1. NbW3Se8 in P-6m2, No. 187: DFT (r2SCAN) DOS within ~0.4 eV of EF 0.228 states/eV per atom
2. Ni2Pt4PdMnFe4 in P4mm, No. 99: HSE12s DOS within ~0.4 eV of EF 0.349 states/eV per atom, spin polarization near the Fermi level -37.08 %, maximum spin magnetic moment on a single atom 4.214 Bohr magnetons
3. Al3Sc2SiGe in P-1, No. 2, P-1 site ordering, fraction of unlike pairs = 100%: DFT (r2SCAN) DOS within ~0.4 eV of EF 0.288 states/eV per atom, total energy with respect to the Cm-ordered phase 0.719 meV atom⁻¹
4. Ge5Se7 in C2/m, on the lattice of Sn5Se7: HLE17 (remark: doubtful: the average over energy may be far from the value at the Fermi level itself, and can even change the other way) DOS within ~0.4 eV of EF 0.330 states/eV per atom